Crystal; Space group; Theory; Calculated electronic band gap [eV]
Cs2Mg3SnP4; Ibam; hybrid DFT (HSE06); 2.20